Simulation summary

Formula	Space group	Case	Method	Remark	Result
TlLiCa3O4	#8	-	r2SCAN	-	volume 16.5 Å³/atom
YNbGe	#129	-	HSE06	doubtful: the cell is unstable against strain in DFT	elastic constant C11 129.7 GPa; elastic constant C12 135.0 GPa; elastic constant C13 61.82 GPa; elastic constant C33 191.3 GPa; elastic constant C44 68.64 GPa
MgZn2In2Se6	#1	(100) plane strained biaxially by -1%	r2SCAN	-	lowest optical phonon at the zone centre (negative if imaginary) 46.02 cm⁻¹
Ga3AlSb2As2	#38	-	mBJ	doubtful	electron effective mass 0.08 m_e